phosphorus atom in place of aluminum at the Σ5 [001](310) symmetric tilt grain boundary in L12 Al3Sc (Γ = 1/1.06 atoms/nm²) was studied in RPBE (remark: not checked against measurements), where its E_seg,min (from a substitutional site in bulk Al3Sc, negative if bound) equals -1.01 eV.